Computed values

Task: estimate the DFT-PBE result for FeCo in Pm-3m (on the lattice of BeCo).
Answer: nearest-neighbor distance averaged over all atoms 2.244 angstrom and ⟨d_NN⟩ (Fe site, 8-fold coordination) 2.244 angstrom

Task: estimate the PBE+D3(BJ) result for WMoS2Se2 in P3m1 (+2% biaxial strain in the (0001) plane).
Answer: ε_zz (z normal to the (0001) plane) -0.709 %

Q: What does DFT-PBEsol give for tetragonal FePt6Si in P4/mmm, no. 123?
A: The a is 3.860 angstrom, the c lattice constant is 7.703 angstrom, the mass density is 18.15 g cm⁻³ and the nearest-neighbor distance averaged over all atoms is 2.725 angstrom.

Task: estimate the DFT (r2SCAN) result for monoclinic AgAlTe2O8 in P2/c, no. 13 (on the lattice of AgAlW2O8).
Answer: nearest-neighbor distance averaged over all atoms 1.904 angstrom and ⟨d_NN⟩ (Te site, 6-fold coordination) 1.971 angstrom